- bulk diffusion of Si in fcc Ir: RPBE (remark: the same calculation in r2SCAN missed its lab check) E_m of the Si–vacancy complex on Ir sites 1.57 eV